First-principles data

PET-OMAD-S (machine-learned potential) gives In₂Ga₅PSb₆ (R3m) a bulk modulus of 47 GPa. PBEsol+DMFT predicts that FeV₂S₆ (C2/m) has a largest lasting moment of a d shell in the paramagnet of 0.278 μB, a largest instantaneous moment of a d shell of 1.766 μB and a mass enhancement of the quasiparticles of 1.222. SevenNet-l3i5 (machine-learned potential) predicts that ZrTiCu (P4/nmm) (remark: without LO-TO splitting) has a highest zone-center phonon frequency of 271 cm-1. DFT-PBEsol gives Lu₃AlO₆ (Cmc2₁) ((100) plane strained biaxially by +3.6%, remaining dimensions unchanged) (remark: doubtful) a hole mass (harmonic mean over directions) of 1.542 m_e. HSE06+D3 predicts that ordered GaSe₀.₅S₀.₅ (P2₁/m) has a density of 4.353 g/cm³ and a mean distance to the nearest neighbour of 2.369 Å. MACE-MPA-0 (machine-learned potential) predicts that Y₆NbO₁₂ (R3̄) has a volume of 14.0 Å³/atom. DFT-PBEsol predicts that ordered CaNbSn₀.₅Ge₀.₅ (Cmcm) (under uniaxial strain of +1% in the [010] direction) has a density of states within about 0.4 eV of the Fermi level of 0.624 states/eV per atom, an energy relative to the unstrained cell of 0.582 meV/atom and a uniaxial stress, positive in tension of 0.791 GPa. DFT-PBEsol predicts that cubic BaTiO3 (Pm-3m) has a formation energy of -3.18 eV/atom. When BaTiO3 (P4mm) is measured, the formation enthalpy is -1659.8 kJ/mol (298 K). DFT-PBEsol predicts that Zr3Te2Se (R32) has a lattice constant a of 6.367 Å, a lattice constant c of 11.32 Å, a density of 7.616 g/cm³ and a mean distance to the nearest neighbour of 2.822 Å. DFT-r2SCAN predicts that Sr₂LuInTe₄ (P2/m) has a volume of 34.9 Å³/atom. MACE-MPA-0 (machine-learned potential) gives CeNiMg₃Al (Cmcm) a lowest optical phonon at the zone centre (negative if imaginary) of 61.00 cm⁻¹. DFT-r2SCAN predicts that BaB2GeO6 (R-3) has a shear modulus (Hill average) of 53.38 GPa, a Young's modulus (Hill average) of 139.8 GPa, an elastic constant C11 of 290.4 GPa, an elastic constant C12 of 81.20 GPa and an elastic constant C13 of 88.27 GPa. DFT-HSE06 gives delafossite AgScO₂ a calculated smallest direct gap of 4.164 eV, a hole mass (harmonic mean over directions) of 0.716 m_e, a shear modulus (Hill average) of 41.79 GPa, a Young's modulus (Hill average) of 113.5 GPa, an elastic constant C11 of 217.4 GPa and an elastic constant C12 of 66.71 GPa. DFT-PBEsol gives keatite (SiO₂) (under uniaxial strain of +0.75% in the [001] direction) a lattice constant a of 7.523 Å, a lattice constant c of 9.162 Å, a density of 2.309 g/cm³, a mean distance to the nearest neighbour of 1.616 Å, a shortest distance from O to its first shell of neighbours of 1.612 Å and a longest distance from O to its first shell of neighbours of 1.624 Å. When unstrained SiO2 (keatite, tetragonal, P41212) is measured, a = 7.456, c = 8.604 Å. When unstrained SiO2 (phase not stated) is measured, the density is 2.65 g/cm³ (crystalline). r2SCAN-L gives LaNiRuGe₂ (P4/nmm) a calculated band gap of 0.00 eV. SCAN gives Cd₄Sn₃S₇ (Imm2) (remark: doubtful: it includes the strain energy of another functional's geometry) a formation energy of -0.53 eV/atom. PBEsol+DMFT gives CrNi₆Sn (P4/mmm) a largest lasting moment of a d shell in the paramagnet of 2.178 μB and a largest instantaneous moment of a d shell of 2.855 μB. AM05 predicts that CMn₂ (C2/m) (+−+− spin arrangement) has a net magnetic moment of 0.00 μB/atom. TM predicts that NbVBr₆ (Fm3̄m) (at a pressure of 3 GPa) has a density of states within about 0.2 eV of the Fermi level of 0.566 states/eV per atom, a spin polarisation near the Fermi level of -62.76 % and a largest spin moment on one atom of 2.383 μB. MACE-MPA-0 (machine-learned potential) gives Ta₂Mn₄FeIr (Pm) (remark: not the ground state) a bulk modulus of 153 GPa. DFT (LDA) gives monoclinic Ag₂CO₃ (+2% strain along [001], no Poisson relaxation) (remark: doubtful) a hole mass (harmonic mean over directions) of 1.316 m_e. MACE-MPA-0 (machine-learned potential) gives Au₂CdSiSe₃Te (Cm) a formation energy of -0.22 eV/atom. MACE-MPA-0 (machine-learned potential) predicts that Ba₄Zr₃O₁₀ (I4/mmm) has a volume of 16.3 Å³/atom. DFT-r2SCAN predicts that PdNi₅Te₆Se₂ (R3m) ((0001) plane strained biaxially by +2%, remaining dimensions unchanged) has a mean distance to the nearest neighbour of 2.498 Å, a shortest distance from Ni to its first shell of neighbours of 2.368 Å and a longest distance from Ni to its first shell of neighbours of 2.619 Å. DFT-PBEsol gives Mg₃Cd₂HgTe₆ (Cm) a volume of 33.9 Å³/atom. DFT-PBEsol predicts that ordered Hf₀.₂₅Ti₀.₇₅Ge (Pmmm) has a formation energy of -0.53 eV/atom. DFT-r2SCAN predicts that Zr4MnCu (P4/mmm) has a density of states within about 0.2 eV of the Fermi level of 0.962 states/eV per atom. evGW0@PBEsol gives Tl5Br4I (C2/m) a calculated smallest direct gap of 3.230 eV. PET-OMAD-S (machine-learned potential) gives Rb3K2AgSb2 (R-3m) a formation energy of -0.38 eV/atom. vdW-DF3-opt1 predicts that In₂AlBN₄ (P6̄m2) has a density of states within about 0.2 eV of the Fermi level of 0.040 states/eV per atom. revTPSS predicts that Fr4NaAg3S4 (C2/m) (at 1 GPa) has a calculated smallest direct gap of 2.133 eV. HISS+SOC predicts that C4H12F4O2S2Sn2 (P-1) has a calculated smallest direct gap of 5.897 eV.